amorphous Ta2O5, reaction Ta-O + H2S → Ta-SH + H-O of one molecule with one Ta-O bond, at one 1.94 Å bond picked for a low product, with the attacked Ta bonded to 6 O, and the leaving O to 2 Ta at an angle of 133° to the bond by transition-state theory on r2SCAN+rVV10 (remark: not checked against measurements; a learned potential made the glass; other bonds change too; the search is unsure in glasses with a metal; the attacked bond doesn't fully break; a higher saddle may lie on the way; no tunnelling or back reaction) -> common logarithm of the rate per bond in s⁻¹ at sorption equilibrium with 1 bar of gas at 400 °C -23.6, common logarithm of the rate per bond in s⁻¹ at sorption equilibrium with 1 bar of gas at 900 °C -11.6
borophosphosilicate glass with three B and two P to 14 Si (modelled as Si28B6P4O75), reaction B-O + CH3OH → B-OCH3 + H-O of one molecule with one B-O bond, at one 1.35 Å bond picked as typical, with the attacked B bonded to 3 O, and the leaving O to 1 B and 1 Si at an angle of 149° to the bond by transition-state theory on r2SCAN+rVV10 (remark: not checked against measurements; the glass is a bond-switching model; the attacked bond doesn't fully break; the energy may include a settling of the glass; no tunnelling or back reaction) -> common logarithm of the rate per bond in s⁻¹ at sorption equilibrium with 1 bar of gas at 400 °C -5.8, common logarithm of the rate per bond in s⁻¹ at sorption equilibrium with 1 bar of gas at 900 °C -1.9
glassy Hf2Si2O5N2, reaction Hf-O + H2 → Hf-H + H-O of one molecule with one Hf-O bond, at one 2.33 Å bond picked as typical, with the attacked Hf bonded to 5 O and 2 N, and the leaving O to 1 Si and 2 Hf at angles of 87° and 108° to the bond by transition-state theory on r2SCAN+rVV10 (remark: not checked against measurements; a learned potential made the glass; may be several orders of magnitude too high; the search is unsure in glasses with a metal; the attacked bond doesn't fully break; no tunnelling or back reaction) -> common logarithm of the rate per bond in s⁻¹ at sorption equilibrium with 1 bar of gas at 25 °C -23.5
a-Si:H (10% H, H12Si108 cell), reaction Si-Si + HBr → Si-Br + H-Si of one molecule with one Si-Si bond, at one 2.43 Å bond picked for a low transition state, with the attacked Si bonded to 4 Si, and the leaving Si to 4 Si at angles of 94°, 104° and 126° to the bond by transition-state theory on r2SCAN+rVV10 (remark: not checked against measurements; a learned potential made the glass; some cells of the glass have a lower form; no tunnelling or back reaction) -> common logarithm of the rate per bond in s⁻¹ at sorption equilibrium with 1 bar of gas at 400 °C 6.6, common logarithm of the rate per bond in s⁻¹ at sorption equilibrium with 1 bar of gas at 900 °C 6.5